DFT results

Compound	Space group	System	Method	Remark	Specific surface energy [J/m2]
LiSrSb	Pnma	(210) surface	r²SCAN	-	0.63
titanium iridium germanide TiIrGe	No. 62	(100) face	r²SCAN	-	1.77
copper scandium aluminum fluoride CuSc₈Al₇F₄₈	No. 2	(011) face	r²SCAN	may be polar	0.78
erbium gallium sulfide Er₃GaS₆	No. 36	(221) face	r²SCAN	-	0.61